Computed values

With PBEsol, we obtain for tetragonal Sc5CoGa4 (P4/mmm) a mean density of states in a window of roughly ±0.2 eV centred on EF of 0.450 states/eV per atom, a spin polarization near the Fermi level of 6.65 %, a modulus of rigidity (Hill average) of 41.65 GPa, an E_VRH of 108.4 GPa, an elastic modulus C11 of 134.8 GPa and an elastic modulus C12 of 59.87 GPa. With HISS, we obtain for a (110)-cut slab of Sr2Au2Bi (ca. 14 Å thick, in the ordered crystal's own setting, outermost Sr sites occupied by Ba) a mean density of states in a window of roughly ±0.2 eV centred on EF of 0.264 states/eV per atom. With r²SCAN+SOC, we obtain for a (100)-oriented tetragonal MgLaIrGe2 surface (I-4m2) (12.5 Å thick) a mean density of states in a window of roughly ±0.2 eV centred on EF of 0.486 states/eV per atom. With LDA, we obtain for the (110) surface of Ag4CuAl3 (P2/m) (4.9 Å film) a mean density of states in a window of roughly ±0.2 eV centred on EF of 0.336 states/eV per atom. With HISS, we obtain for a (010)-oriented orthorhombic Ti2RuCoSi2 surface (Pmn2_1) (12.2 Å thick) a mean density of states in a window of roughly ±0.2 eV centred on EF of 0.400 states/eV per atom. Calculations on a (100)-oriented orthorhombic CaNbBi2O8 surface (Cmmm) (10.4 Å thick) with r²SCAN+D3(BJ) yield a mean density of states in a window of roughly ±0.2 eV centred on EF of 0.120 states/eV per atom. Calculations on the (100) surface of Mo2Ge3 (C2/m) (11.1 Å film) with BEEF-vdW yield a mean density of states in a window of roughly ±0.2 eV centred on EF of 0.567 states/eV per atom. With PBEsol, we obtain for rhombohedral Ti3CoS6 (R-3) a mean density of states in a window of roughly ±0.2 eV centred on EF of 0.486 states/eV per atom. Calculations on Ag2Cu5 (R-3m) with PBEsol yield a mean density of states in a window of roughly ±0.2 eV centred on EF of 0.289 states/eV per atom. Calculations on rhombohedral BaCuZn2 (R3m) with HLE17 yield a mean density of states in a window of roughly ±0.2 eV centred on EF of 0.648 states/eV per atom and an average electron speed at the Fermi level of 5.016 10⁵ m/s. With r²SCAN, we obtain for a (110)-oriented tetragonal NiAu4 surface (I4/m) (8.9 Å thick) a mean density of states in a window of roughly ±0.2 eV centred on EF of 0.542 states/eV per atom. With PBEsol, we obtain for a (100)-oriented tetragonal Cu4Zn4Al surface (I4/mmm) (7.8 Å thick) (remark: doubtful) a mean density of states in a window of roughly ±0.2 eV centred on EF of 0.435 states/eV per atom. With rVV10, we obtain for a two-dimensional (2D) nanosheet of orthorhombic ZrNiBi (Cmcm) (2 monolayers) a mean density of states in a window of roughly ±0.2 eV centred on EF of 0.653 states/eV per atom. Calculations on orthorhombic V3AsN (Cmcm) with r²SCAN+D3(BJ)-ATM yield a mean density of states in a window of roughly ±0.2 eV centred on EF of 0.774 states/eV per atom. With PBEsol, we obtain for a (100)-cut slab of V5Mo2 (slab thickness ca. 9 Å, Miller indices {332} in the underlying cubic lattice, Nb substitution at the outermost V positions) a mean density of states in a window of roughly ±0.2 eV centred on EF of 0.943 states/eV per atom. Calculations on a (101)-oriented tetragonal Ti4SiBi2 surface (I4/mcm) (8.9 Å thick) with HSEsol yield a mean density of states in a window of roughly ±0.2 eV centred on EF of 0.627 states/eV per atom. With PBEsol, we obtain for a (010)-oriented orthorhombic CaYRhGa surface (Amm2) (8.1 Å thick) a mean density of states in a window of roughly ±0.2 eV centred on EF of 0.623 states/eV per atom. Calculations on a (10-11)-oriented rhombohedral Au4Zn surface (R-3m) (5.0 Å thick) with r²SCAN yield a mean density of states in a window of roughly ±0.2 eV centred on EF of 0.280 states/eV per atom. Calculations on a (110)-oriented MnCu2Al Heusler alloy surface (8.3 Å thick) with optB86b-vdW yield a mean density of states in a window of roughly ±0.2 eV centred on EF of 0.548 states/eV per atom and a maximum site-projected spin moment of 3.702 μB. Calculations on a (001)-oriented orthorhombic Y2InN surface (Cmcm) (7.2 Å thick) with PBEsol yield a mean density of states in a window of roughly ±0.2 eV centred on EF of 0.602 states/eV per atom. Calculations on the (100) surface of V2WSi2 (P4/mbm) (12.9 Å film) with r²SCAN yield a mean density of states in a window of roughly ±0.2 eV centred on EF of 0.636 states/eV per atom. With rVV10, we obtain for a sheet of Ta2WS5Se (Cm) (2 layers) a mean density of states in a window of roughly ±0.2 eV centred on EF of 0.608 states/eV per atom. Calculations on cubic CaZn (Pm-3m) with optB86b-vdW yield a mean density of states in a window of roughly ±0.2 eV centred on EF of 0.682 states/eV per atom and an average electron speed at the Fermi level of 6.120 10⁵ m/s. With v2-sregTM, we obtain for the (110) surface of Ir2PdGa3 (P4/mmm) (6.2 Å film) a mean density of states in a window of roughly ±0.2 eV centred on EF of 0.560 states/eV per atom.